InGaZnO4 (IGZO) (space group No. 10), F at an interstitial site neighboring F on the O site, Ga and Zn ordered in rows, charge +1, spin 1/2, on the O site with 2 Ga and 2 Zn at a mean 1.99 Å, about C1 symmetry, nucleus: F with 1 Ga at 1.91 Å and 2 Zn at 1.95 to 2.07 Å, part of the defect, 2.33 Å from the atom with the most spin by r²SCAN on HSE06 geometries => net spin within the atom's Voronoi cell 0.019 electrons
diamond cubic Si (space group Fd-3m), Al on Si's site next to interstitial Ni, charge 0, spin 1/2, about Cs symmetry, nucleus: Si with 4 Si at 2.34 to 2.36 Å, 4.48 Å from the atom with the most spin, mean of 2 alike by r²SCAN on HSE06 geometries => net spin within the atom's Voronoi cell 0.018 electrons
β-Si3N4 (space group P63/m), Si on N's site next to interstitial H, charge +1, spin 1/2, on the N site with 3 Si at a mean 1.74 Å, about Cs symmetry, nucleus: Si with 1 H at 1.47 Å and 3 Si at 2.19 to 2.36 Å, part of the defect and with the most spin by DD-PBE0 on HSE06 geometries (remark: this charge is never the stable one) => net spin within the atom's Voronoi cell 0.380 electrons
monoclinic hafnium dioxide, O vacancy neighboring In on the Hf site, charge 0, spin 1/2, on the O site with 3 Hf at a mean 2.08 Å, about C1 symmetry, nucleus: Hf with 6 O at 2.03 to 2.16 Å, 3.86 Å from the atom with the most spin by HSE06 (remark: this charge is never the stable one) => net spin within the atom's Voronoi cell 0.120 electrons, local s-channel spin population (PAW-sphere projection) 0.002 electrons, p contribution to the site's PAW-sphere spin magnetisation 0.004 electrons, Nd↑ − Nd↓ in the atom's PAW sphere 0.036 electrons
4H-silicon carbide (space group No. 186), Si vacancy neighboring Ti on the Si site, 4H polytype, charge -2, spin 1, on the hexagonal site of Si and the quasi-cubic site of Si, about Cs symmetry, nucleus: Si with 4 C at 1.84 to 1.91 Å, 3.65 Å from the atom with the most spin by PBEsol on HSE06 geometries => net spin within the atom's Voronoi cell 0.007 electrons
rutile titania, O vacancy neighboring Al on the Ti site, charge 0, spin 1/2, about C1 symmetry, nucleus: Ti with 6 O at 1.91 to 2.01 Å, 3.54 Å from the atom with the most spin by PBEsol on HSE06 geometries => net spin within the atom's Voronoi cell 0.038 electrons
alpha-quartz SiO2 (space group P3221), C on O's site next to C on O's site, charge -1, spin 1/2, about C1 symmetry, nucleus: Si with 3 O at 1.63 to 1.66 Å and 1 C at 1.80 Å, 2.83 Å from the atom with the most spin by r²SCAN on HSE06 geometries => net spin within the atom's Voronoi cell 0.036 electrons
zircon-type hafnium orthosilicate, O vacancy, charge +1, spin 1/2, about Cs symmetry, nucleus: Hf with 8 O at 2.09 to 2.27 Å, 3.65 Å from the atom with the most spin by PBEsol on HSE06 geometries (remark: this charge is never the stable one) => net spin within the atom's Voronoi cell 0.011 electrons
wurtzite AlN (space group P63mc), vacancy of Al next to interstitial H, charge +1, spin 3/2, about Cs symmetry, nucleus: Al with 4 N at 1.87 to 1.88 Å, 1.88 Å from the atom with the most spin, mean of 2 alike, the higher in isotropic coupling's size of 2 such by DD-PBE0 on HSE06 geometries (remark: a state with opposed spins is lower; the ground state is unsure) => net spin within the atom's Voronoi cell 0.001 electrons
GaAs (gallium(III) arsenide), gallium–arsenic divacancy, charge -1, spin 1/2, about Cs symmetry, nucleus: Ga with 3 As at 2.47 Å, with the most spin by PBEsol on HSE06 geometries (remark: this charge is never the stable one) => net spin within the atom's Voronoi cell 0.352 electrons